{"formula": "amorphous InGaZnO4", "case": "In atom (neighbours O at 2.07, 2.08, 2.08, 2.16 and 2.17 Å; nearest metal Ga at 3.05 Å; 2.6 Å from the defect) at an O vacancy holding one H (charge 0; as H on metal; the missing O was bonded to 3 In and 1 Zn; nearest metals Zn at 1.8 Å, In at 2.2 Å, In at 2.4 Å, In at 2.6 Å and Zn at 3.0 Å)", "xc": "LAK on r²SCAN geometries", "remark": "not checked against measurements; a learned potential made the glass; it may ionize in a larger cell; the isotropic part lacks core polarization; this form is never the stable one in HSE06", "a_iso(¹¹⁵In) [MHz]": 155, "A_min(¹¹⁵In) (hyperfine principal value of smallest magnitude) [MHz]": 152, "middle eigenvalue of the In-115 hyperfine matrix (ordered by magnitude) [MHz]": 152, "largest-magnitude eigenvalue of the In-115 hyperfine matrix [MHz]": 162}